[RPBE-D3(0) on r2SCAN+rVV10 geometries] one fluorine atom on free-standing monolayer hexagonal BN with a 21.8° tilt boundary made of pentagons and heptagons, with N–N bonds, the relaxed defect's two sides differ, and one is called the upper (remark: r2SCAN+rVV10 missed the one such barrier measured; bonds of the sheet break open; the atom probably desorbs more easily than it passes; partly strain, at r2SCAN+rVV10's lattice constant): E_b (from above, from the landing site) = 4.01 eV, penetration barrier from the lower side, relative to the initially adsorbed state = 4.27 eV
[r2SCAN+rVV10] perovskite cell of 8 CaTiO₃ units with 1 of its calcium atoms replaced by cadmium, stress-free, space group Pm (remark: not checked against measurements): fractional contribution of oxygen to the valence band edge = 0.94, proportion of the conduction band edge derived from titanium states = 0.93, proportion of the conduction band edge derived from oxygen states = 0.05